Ga substituting for Zn in ZnInPS in R3m (1 in 7) was studied in r²SCAN+D3(BJ)-ATM, where its net spin moment of the cell equals 0.926 μB and its largest spin moment on one atom equals 0.227 μB.
Within r²SCAN, a S_{O} center in SrRuOsO6 in No. 149 (5.56% S doping) (remark: doubtful) is found to have a net spin moment of the cell of 0.000 μB and a largest spin moment on one atom of 1.457 μB.
A v_{Sb}⁰ center (next to 1 Al and 3 In) in ordered In0.75Al0.25As0.5Sb0.5 in No. 1 (32 atoms per supercell) was studied in mBEEF, where its net spin moment of the cell equals 0.999 μB and its largest spin moment on one atom equals 0.199 μB.
Within r²SCAN, a Mo_{Ca} center in CaGa4O7 in No. 15 (substituted fraction x = 1/4) is found to have a net spin moment of the cell of 4 μB.